Sn2Cd2AsP3 [#5] | r2SCAN+rVV10 | volume per atom: 26 A^3/atom
ScMo2 [P63/mmc] | DFT (r2SCAN) | K0: 165 GPa
Tl4PbBi3 [I4/mcm] | DFT (r2SCAN) | magnetic moment per atom: 0.0 μB per atom
Co6MgSi6 [#191] | DFT (r2SCAN) | elastic shear modulus: 132 GPa | elastic modulus: 325 GPa
BeCuO2 [#131], temperature: 300 | Boltzmann equation in r2SCAN+U | mean phonon Γ/ω at 300 K (r2SCAN+U BTE): 0.45 % | relative contribution of phonon coherences to the lattice thermal conductivity at 300 K (BTE, r2SCAN+U): 0.44 %
SrHfS3 [R-3] | DFT (r2SCAN) | formation energy: -2.1 eV/atom
Be2ZnN2 [#36] | hybrid DFT (HSE06) | theoretical electronic band gap: 3.2 eV
PdBa6Na2 [#225] | optB86b-vdW | crystal density: 3.47 g/cc | ΔE vs. competing phases: 36 meV/atom | total density of states (TDOS) at EF: 0.95 per eV per atom
Hf2PbSrO6 [#31] | DFT (r2SCAN) | clamped-ion permittivity ε∞ computed with the r2SCAN functional: 4.87
Pt2Mo-type MoNi2 [Immm] | OFR2 | volume per atom: 12 A^3/atom
PbAl6P6Te2S24 [P1] | r2SCAN+rVV10 | crystal density: 2.62 g/cc | ΔE vs. competing phases: 51 meV/atom | cohesive energy: 3.84 eV/atom
PtIr4 [#166] | DFT (r2SCAN) | formation energy: 0.0 eV/atom